Calculated properties

compound  method  highest LO frequency of the IR-active modes [cm⁻¹]
spinel HgCr2S4  r²SCAN and HSE06  376